Q: What does r²SCAN give for RhSc3O6 (R-3, rhombohedral) (300 K)?
A: The cubic anharmonic force as a percentage of the harmonic force at classical thermal displacements is 15, the percentage of the inverse lifetime of heat-carrying phonons due to four-phonon collisions is 2 and the 100 × κC/(κP + κC) is 4.